DFT results

compound	system	method	remark	result
In2O3 in the amorphous state	O atom (bonded to 4 In at 2.12 to 2.23 Å) (the higher in coupling of 2 such), defect-free quenched configuration #7	LAK on r²SCAN geometries	such values missed their lab check; a learned potential made the glass	¹⁷O NMR quadrupolar coupling parameter C_Q 2.17 MHz
non-crystalline Ga-Zn oxide of metal composition Ga:Zn = 1:2	O atom (bonded to 1 Ga and 2 Zn; 3.56 Å from the defect) at interstitial H (charge -1; as H on metal; nearest metals Zn at 1.7 Å, Ga at 1.7 Å, Ga at 2.7 Å, Zn at 2.8 Å and Zn at 3.1 Å)	DFT (r2SCAN)	such values missed their lab check; a learned potential made the glass; usually not the lowest form at this charge	¹⁷O NMR quadrupolar coupling parameter C_Q 5.06 MHz; EFG asymmetry parameter η 0.79